G0W0 from HSE06 with spin-orbit coupling predicts that chalcopyrite CdGeAs2 (space group I-42d) (start: HSE06) has an energy margin of the class assignment at the G0W0 level of 0.56 eV and an E_inv (G0W0, negative for inverted bands) of 0.56 eV.
DFT (PBEsol) predicts that AlHf2TaO8 (100) (space group I-42m) has a surface energy γ of 1.44 J/m^2.